* SrZn3Ga [I4mm], tin atom occupying a gallium lattice site, sublattice concentration 1/5: PET-MAD-S 1.6 (machine-learned potential) substitutional energy 0.01 eV
* β-Mn-type Mo3Al2C, iron atom occupying a molybdenum lattice site, sublattice concentration 1/12: OFR2 (remark: doubtful: it includes the strain energy of another functional's geometry) substitutional energy 0.32 eV
* TiGaF6 [R-3], cobalt atom occupying a titanium lattice site, sublattice concentration 1/4: PBEsol substitutional energy 4.44 eV
* HfNb2WC3 [R3m], zirconium atom occupying a niobium lattice site (3-fold site), sublattice concentration 1/14: MACE-MPA-0 (machine-learned potential) substitutional energy -0.23 eV
* Ti6VRh5 [C2/m], gold atom occupying a rhodium lattice site (next to 4 Rh, 8 Ti and 2 V), sublattice concentration 1/15: r²SCAN+rVV10 substitutional energy 1.48 eV
* ordered Cd0.2Hg0.6Zn0.2Se [Imm2], arsenic atom occupying a selenium lattice site (site 4 of 5), sublattice concentration 1/15: r²SCAN+SOC (remark: doubtful: it includes the strain energy of another functional's geometry) substitutional energy 1.65 eV
* Cr4Al3 [I4/mmm], zinc atom occupying an aluminum lattice site (next to 8 Al and 6 Cr), sublattice concentration 1/15: r²SCAN (remark: doubtful: it includes the strain energy of another functional's geometry) substitutional energy 0.62 eV
* wurtzite-stannite Cu2ZnSnS4, oxygen atom occupying a sulfur lattice site (site 3 of 3), sublattice concentration 1/16: HSE06 substitutional energy -0.42 eV
* cubic SrTiO3, molybdenum atom occupying a titanium lattice site, sublattice concentration 1/8: PBEsol substitutional energy 3.85 eV
* PdNiGe [P31m], tin atom occupying a germanium lattice site (next to 6 Ni and 3 Pd), sublattice concentration 1/9: HSE06 substitutional energy 0.89 eV
* Cd4Zn2STe5 [P1], aluminum atom occupying a zinc lattice site (site 1 of 2), sublattice concentration 1/6: HSE06 substitutional energy 1.20 eV
* Hf2NbS3Te3 [P3m1], tantalum atom occupying a niobium lattice site, sublattice concentration 1/4: OFR2 (remark: doubtful: it includes the strain energy of another functional's geometry) substitutional energy 0.19 eV
* Y2CdGe2 [P4/mbm], zinc atom occupying a cadmium lattice site, sublattice concentration 1/6: PBEsol substitutional energy 0.18 eV
* A15 Mo3Ir, gallium atom occupying an iridium lattice site, sublattice concentration 1/8: HSE06 (remark: doubtful: it includes the strain energy of another functional's geometry) substitutional energy -0.48 eV
* ZrTiSnS6 [P3m1], tantalum atom occupying a titanium lattice site, sublattice concentration 1/4: HSE06+D3(BJ) (remark: doubtful: it includes the strain energy of another functional's geometry) substitutional energy 1.08 eV
* CaNb6Sn6 [P6/mmm], Al substituting for Sn (site 2 of 3), 1 in 18: r²SCAN substitutional energy 0.47 eV
* Nb3Au2 [I4/mmm], molybdenum atom occupying a niobium lattice site (next to 2 Au and 12 Nb), sublattice concentration 1/15: MS2 (remark: doubtful: it includes the strain energy of another functional's geometry) substitutional energy 0.01 eV
* SnGe5 [P6_3mc], phosphorus atom occupying a germanium lattice site (site 4 of 5), sublattice concentration 1/40: r²SCAN+rVV10 (remark: doubtful) substitutional energy 0.51 eV
* ordered BiSbS0.5Te2.5 [Cm], selenium atom occupying a tellurium lattice site (site 5 of 5), sublattice concentration 1/15: LDA (remark: doubtful: it includes the strain energy of another functional's geometry) substitutional energy -0.11 eV
* wurtzite MgSe, silicon atom occupying a selenium lattice site, sublattice concentration 1/36: r²SCAN+rVV10 (remark: doubtful: it includes the strain energy of another functional's geometry) substitutional energy 5.76 eV
* ordered TaAs0.4P0.6 [P-6m2], germanium atom occupying an arsenic lattice site, sublattice concentration 1/6: r²SCAN substitutional energy 1.35 eV
* Sr2SiO4 [Fddd], Sn substituting for Si, 1 in 6: r²SCAN+rVV10 substitutional energy 5.28 eV
* Ca2Zn3In [Cm], gallium atom occupying an indium lattice site, sublattice concentration 1/4: PBEsol substitutional energy -0.15 eV
* ZrVN2 [I4_1/amd], cobalt atom occupying a vanadium lattice site, sublattice concentration 1/8: PBEsol (remark: not the ground state; doubtful) substitutional energy 2.19 eV